CH on the (001) face of Al/Cu-terminated η2-CuAl in the b < c < a setting; rev-vdW-DF2; shortest C–Al bond length between adsorbate and surface 1.95 Å; shortest C–Cu bond length between adsorbate and surface 2.17 Å; internal C-H bond length of the adsorbate 1.10 Å
ZrSiO4 in I41/amd, F on O's site next to a vacancy of O, in its lowest form at each charge; DD-r²SCAN (remark: its two charges lie on unlike sites or axes; not checked against measurements); transition level ε(+/-) measured from the VBM 6.27 eV; pressure coefficient of ε(+1/-1) − EV 8 meV/GPa; pressure coefficient of the depth of the (+1/-1) charge transition level below the conduction band edge 19 meV/GPa
a-GeO2, reaction Ge-O + CH3OH → Ge-OCH3 + H-O of one molecule with one Ge-O bond, at one 1.76 Å bond picked as typical, with the attacked Ge bonded to 4 O, and the leaving O to 2 Ge at an angle of 126° to the bond, at the transition state; r²SCAN+rVV10 (remark: a learned potential made the glass; the attacked bond doesn't fully break); attacked-Ge Bader charge 2.50 e; partial charge (Bader) on the leaving O -1.24 e; Bader charge on the O atom of the molecule -1.21 e; Bader charge on the transferred H atom 0.64 e
reaction Ru(CH2CHCHCH2)(PhEt)* + O* → Ru(PhEt)* + CH2CHCHCH2O* on Ru(10-15) precovered with 5.9 O per nm², 1.69 nm² cell, PhEt: ethylbenzene; optB88-vdW//rev-vdW-DF2 (remark: the same calculation in rev-vdW-DF2 missed its lab check on clean surfaces' barriers; the layer rearranges into a higher form than its reference, and a lower one may exist; the search may have missed a lower arrangement of the layer; only an estimate, as no saddle converged); activation energy Ea (reference: reactants adsorbed separately) 0.42 eV